Calculated properties

Within rev-vdW-DF2, subsurface S interstitial at the Si-terminated IrSi(011) surface (cell convention b < a < c, S, 1.3 nm⁻², most stable site with depth d ≤ 2.15 Å) (remark: metastable, as a structure with a displaced host atom lies over 1 eV lower) is found to have a smallest of the three sulfur vibration frequencies in the rigid-lattice approximation of 369 cm-1, a median of the three sulfur vibration frequencies in the rigid-lattice approximation of 419 cm-1 and a frequency ν of the stiffest of the three localized S modes with the host held fixed of 438 cm-1.

one sulfur atom introduced into the amorphous WSi₂ structure (in one cell, at the most stable site, with nearby atoms Si 2.19, Si 2.36, Si 2.36, W 2.47 Å away) was studied in DFT-r2SCAN (remark: a most stable site has a host atom moved to another place, and a lower one may have been missed; a learned potential made the glass), where its lowest of the three local vibrational mode (LVM) frequencies of S in the frozen host equals 275 cm-1, its S local vibrational mode (LVM) frequency (middle of three, fixed host) equals 298 cm-1 and its frequency of the highest of three localized S vibrations with the host held fixed equals 357 cm-1.